According to HSE06 on r2SCAN geometries, a Zn atom (bonded to 4 O; 3.18 Å from the defect) at interstitial H (charge +1; as a hydroxyl; nearest metals In at 2.5 Å, Ga at 2.5 Å, Zn at 2.5 Å, In at 2.5 Å and In at 3.0 Å) in InGaZnO₄ (amorphous) (remark: such values missed their lab check; a learned potential made the glass) has a ⁶⁷Zn C_Q of 20.4 MHz.